Within PBEsol, 2-atom Nb cluster on the Pt(111) surface (lowest-energy isomer identified, without surface reaction) (remark: the same calculation in r2SCAN+rVV10 missed its lab check; the program warned about an electronic state) is found to have a binding energy per atom against free atoms (positive if bound) of 7.23 eV. Within r²SCAN+rVV10, a 6-atom In cluster on bare C54-TiSi2(001) (lowest form found, unreacted with the surface) (remark: this method missed its lab check; the thin slab distorts; the surface is metastable, as it has a lower form) is found to have a binding energy per atom against free atoms (positive if bound) of 2.87 eV. a 3-atom Mn cluster on bare InP(110) (lowest form found, unreacted with the surface) was studied in rev-vdW-DF2 (remark: the same calculation in r2SCAN+rVV10 missed its lab check; an atom lies within the surface; rests on an intact structure that is metastable against reacting with the surface; the flat form isn't level), where its binding energy per atom against free atoms (positive if bound) equals 2.93 eV. Within PBEsol, a 3-atom Bi cluster on monolayer 1T-SnS2 (lowest form found, unreacted with the surface) (remark: the same calculation in r2SCAN+rVV10 missed its lab check) is found to have a binding energy per atom against free atoms (positive if bound) of 2.28 eV.